formula  symmetry  case  theory  remark  result
monoclinic Y2In2Se5S  #8  under uniaxial strain of -4.5% in the [001] direction, other dimensions fixed  r²SCAN+D3(BJ)  -  strain-induced change in total energy 15.06 meV per atom; applied uniaxial stress (σ > 0 for tension) -3.896 GPa
monoclinic Cd2HgZnSe4  #8  +1.6% biaxial (001) strain at constant perpendicular cell length  PET-OMat-S (machine-learned potential)  -  strain-induced change in total energy 4.452 meV per atom; average in-plane normal stress (+ tensile, − compressive) 1.517 GPa
monoclinic IrSnTe  #14  (001)-plane biaxial strain: -3%  DFT (PBEsol)  doubtful: two programs disagree under PBEsol  strain-induced change in total energy 34.97 meV per atom
tetragonal Fr2RbH3  #139  (100)-plane biaxial strain: -2%  SG4  -  strain-induced change in total energy 1.879 meV per atom; average in-plane normal stress (+ tensile, − compressive) -0.461 GPa